First-principles data

Within HSE, FeS in P-6m2 (at 6 GPa) (remark: not the ground state) is found to have a theoretical bandgap energy of 0.00 eV. Measurements on FeS (phase not stated) at ambient pressure find a band gap of 0.1 eV.